Simulation summary

Calculations on the reaction O-H* + SiH2I2 → O-SiHI2* + H2 (first ligand exchange) on amorphous SiO2 with 4.1 OH per nm² (1.45 nm² cell) with transition-state theory on RPBE//r2SCAN+rVV10 (remark: r2SCAN+rVV10 missed its lab check on barriers; a lower path may exist; one patch of a glass that a learned potential made) yield a base-10 logarithm of the forward reaction rate (s⁻¹ per vacant site) for the gaseous reactant at 1 Torr and 100 °C of -21.2, a base-10 logarithm of the forward reaction rate (s⁻¹ per vacant site) for the gaseous reactant at 1 Torr and 200 °C of -16.8, a base-10 logarithm of the forward reaction rate (s⁻¹ per vacant site) for the gaseous reactant at 1 Torr and 300 °C of -14.0 and a base-10 logarithm of the forward reaction rate (s⁻¹ per vacant site) for the gaseous reactant at 1 Torr and 400 °C of -11.9.